Computed values

crystal, symmetry, case, measured, theory, remark, result
AgGaTe4Zn2, "I-42m, no. 121", -, -, GGA-PBEsol, -, directional harmonic mean hole mass ⟨1/mh*⟩⁻¹ 0.164 m_0
CGe3Sn8, "P3m1, no. 156", under biaxial strain of +3% in the (0001) plane, -, MS2, -, density of states within about 0.4 eV of the Fermi energy 0.172 states/eV per atom
IrTa, "Cmcm, no. 63", -, -, MACE-MPA-0 (machine-learned potential), -, lowest optical-branch frequency at the BZ center (negative for an imaginary mode) 74.85 cm⁻¹
fcc Ti, -, -, -, AM05, -, density of states within about 0.2 eV of the Fermi energy 1.629 states/eV per atom; mean magnitude of the group velocity on the Fermi surface 3.578 10⁵ m/s
Hf2S7SeZr2, "Cm, no. 8", -, -, AM05, doubtful: it includes the strain energy of another functional's geometry, formation enthalpy -1.56 eV per atom
Cu3SSe3V, "R3m, no. 160", -, -, r²SCAN, -, "single-crystal elastic constant C13 27.12 GPa; single-crystal elastic constant C33 66.87 GPa; single-crystal elastic constant C44 27.66 GPa; ν_VRH 0.252; polycrystalline longitudinal sound velocity 3.862 km s⁻¹; speed of sound (shear waves, polycrystal) 2.225 km s⁻¹"
Ga2In2P3Sb, "Cm, no. 8", under biaxial strain of -3% in the (010) plane, -, GGA-PBEsol, -, volume 23.9 Å³/atom
C6VZr5, "C2/m, no. 12", -, -, r²SCAN, -, formation enthalpy -0.91 eV per atom
antiperovskite OSnSr3, -, under biaxial strain of -3% in the (001) plane, -, HSE, -, calculated band-gap energy 0.00 eV
NaO3Sb, "Cmcm, no. 63", -, "NaO3Sb (R-3): refractive index = 1.75 (powder, commercial grade, about 95% pure)", GGA-PBEsol, doubtful, "relative permittivity εr (electronic contribution, averaged over directions) 4.438; directionally averaged long-wavelength refractive index 2.107"
AgBa2Fe2N3, "Cc, no. 9", -, -, MACE-MPA-0 (machine-learned potential), -, "modulus of rigidity (Hill average) 24.32 GPa; Young's modulus (Voigt–Reuss–Hill average) 64.08 GPa; ν_VRH 0.317; polycrystalline longitudinal sound velocity 3.816 km s⁻¹; speed of sound (shear waves, polycrystal) 1.974 km s⁻¹; θD from the mean sound velocity 251.8 K"
AgCo, "R-3m, no. 166", under biaxial strain of +0.8% in the (0001) plane, -, DFT-LDA, -, calculated band-gap energy 0.00 eV
GaIr2Ti, "I4/mmm, no. 139", uniaxial strain ε = -2% along [001], -, HSE12s, -, density of states within about 0.2 eV of the Fermi energy 0.189 states/eV per atom; mean magnitude of the group velocity on the Fermi surface 8.881 10⁵ m/s; strain energy Es 5.470 meV/atom; stress along the uniaxial loading direction (positive for tension) -6.210 GPa
C12H10Cl2HgN2O4, "P-1, no. 2", pressure: 1 GPa, -, HSE12, doubtful, conduction-band effective mass 3.33 m_0
Cl4F2K2S, "I4/mmm, no. 139", -, -, HSE, -, formation enthalpy -1.32 eV per atom
AlCOY, "R-3m, no. 166", -, -, SevenNet-0 (machine-learned potential), -, "single-crystal elastic constant C44 77.47 GPa; ν_VRH 0.290; polycrystalline longitudinal sound velocity 7.405 km s⁻¹; speed of sound (shear waves, polycrystal) 4.030 km s⁻¹; θD from the mean sound velocity 561.4 K"
Mg3Pd4Al, I4/mmm, -, -, GGA-PBEsol, without LO-TO splitting, ω_max(Γ) 316 cm⁻¹
Cr2HgN, Pmmn, -, -, PBEsol+DMFT, -, long-time d-shell moment in the paramagnet (maximum over sites) 3.008 μ_B; largest instantaneous d-shell moment m_inst 3.390 μ_B
Cu4NiPt2Rh, "I4/mmm, no. 139", -, -, r²SCAN, -, volume 12.7 Å³/atom
S3Se2Zn5, "R3m, no. 160", -, -, GGA-PBEsol, -, directional harmonic mean hole mass ⟨1/mh*⟩⁻¹ 0.352 m_0
Br4C6O6Ru2, "C2/m, no. 12", shear strain of +3.6% between the [100] and [010] directions, -, HSE06+D3, doubtful, directional harmonic mean hole mass ⟨1/mh*⟩⁻¹ 5.099 m_0
ScHfIn4, F-43m, -, -, GGA-PBEsol, -, B0 83 GPa
B2 AlNi, -, -, -, PET-OMat-S (machine-learned potential), -, "polycrystalline longitudinal sound velocity 6.571 km s⁻¹; speed of sound (shear waves, polycrystal) 3.523 km s⁻¹; θD from the mean sound velocity 511.4 K"
Cu3Ti2, "I4/mmm, no. 139", shear strain of +1.5% between the [001] and [100] directions, -, r²SCAN, doubtful, strain energy Es 0.737 meV/atom; shearing stress 1.152 GPa